DFT results

r²SCAN+U predicts that FeRuO4 (I4_1md) has a site magnetic moment (max.) of 3.89 Bohr magnetons and a magnetic polarization J of 0.00 T.